| Crystal | Symmetry | Case | Functional | Remark | Result |
|---|---|---|---|---|---|
| YZnGa2 | P4/mmm | lanthanum-for-yttrium substitution, substitution level 1/8 | vdW-DF3-opt2 | - | DOS near E_F (about ±0.4 eV) 0.397 states/eV per atom |
| Y4RuPt3 | P4/mmm | (110) surface, 12.1 Å film | HSE06 | doubtful: it includes the strain energy of another functional's geometry | surface formation energy 1.31 J m⁻² |
| LaBiO3 (100) | Pnma | 12.9 Å thick | PBEsol | - | EA 2.94 eV |
| Zr5RuFe4 | P4/mmm | (101) surface, 12.4 Å film | HSE06 | - | total magnetic moment per atom 0.55 μ_B/atom |
| Hf4SSeTe6 | Pm | neutral Hf vacancy (site 4 of 4), 24-atom cell, from the pure elements | rVV10 | - | E_form 3.27 eV |
| InSn3Te4 | P4/mmm | neutral indium-site vacancy, 32-atom supercell | HSE03 | - | DOS near E_F (about ±0.4 eV) 0.214 states/eV per atom |
| MgHg2Te3 (010) | Cc | 6.9 Å thick | PBEsol | - | surface formation energy 0.28 J m⁻² |
| Zr3SSe5 | P3m1 | - | DD-RSH-CAM | - | theoretical largest eigenvalue gap in the neighborhood of the Fermi level 1.063 eV; theoretical electronic gap between occupied and empty levels 1.063 eV |